Ag4Ti2SeSTe4 (space group Cm) by r²SCAN -> mean distance from Se to its 4 nearest neighbours 2.571 Å, mean distance from S to its 4 nearest neighbours 2.462 Å
ordered Mg0.5Hg0.5Se (space group Cm, no. 8) by HSE -> mean distance from Se to its 4 nearest neighbours 2.626 Å
ordered Mg0.2Zn0.8Se0.2S0.4Te0.4 (space group Cm, no. 8) by HSE -> mean distance from Se to its 4 nearest neighbours 2.492 Å, mean distance from S to its 4 nearest neighbours 2.417 Å
NaCd2InSe2S2 (space group Fmm2, no. 42) by r²SCAN -> mean distance from Se to its 4 nearest neighbours 2.677 Å
In2LuAlSe2S4 (space group P1, no. 1) by r²SCAN -> mean distance from Se to its 4 nearest neighbours 2.703 Å
Mg3Zn3S2Se4 (space group Cm, no. 8) by r²SCAN -> mean distance from Se to its 4 nearest neighbours 2.513 Å
ordered Cd0.25Hg0.75Se0.25S0.5Te0.25 (space group Cm, no. 8) by r²SCAN -> mean distance from Se to its 4 nearest neighbours 2.681 Å, mean distance from S to its 4 nearest neighbours 2.594 Å
Cu4Si2S4TeSe (space group Cm) by HSE -> mean distance from Se to its 4 nearest neighbours 2.478 Å, mean distance from Te to its 4 nearest neighbours 2.575 Å
Li2CdSiSeSTe2 (space group Cm) by r²SCAN -> mean distance from Se to its 4 nearest neighbours 2.542 Å, mean distance from S to its 4 nearest neighbours 2.418 Å
ordered Mg0.5Zn0.5Se0.5S0.5 (space group Cc, no. 9) by r²SCAN -> mean distance from Se to its 4 nearest neighbours 2.509 Å, mean distance from S to its 4 nearest neighbours 2.401 Å
Cu2ZnGeTeSe3 (space group P1) by r²SCAN -> mean distance from Se to its 4 nearest neighbours 2.432 Å
Cu2HgSnSeS2Te (space group Cm, no. 8) by r²SCAN -> mean distance from Se to its 4 nearest neighbours 2.531 Å, mean distance from S to its 4 nearest neighbours 2.437 Å